First-principles data

orthorhombic PtSi (Pnma), (001) surface, 11.9 Å film
functional: DFT-PBE
remark: doubtful: it includes the strain energy of another functional's geometry
specific surface energy: 1.6 J m⁻²

Sc₂Ni₂Sn (#127), (100) facet, 3.6-Å-thick slab
functional: PW91
remark: doubtful: it includes the strain energy of another functional's geometry
specific surface energy: 1.6 J m⁻²

CsCl-type ruthenium aluminide, (110) facet, 10.6-Å-thick slab
functional: DFT-PBEsol
remark: doubtful: it includes the strain energy of another functional's geometry
specific surface energy: 2.5 J m⁻²

marcasite chromium diantimonide, (010) facet, 13.8-Å-thick slab
functional: DFT-r2SCAN
remark: not the ground state; doubtful: it includes the strain energy of another functional's geometry
specific surface energy: 0.8 J m⁻²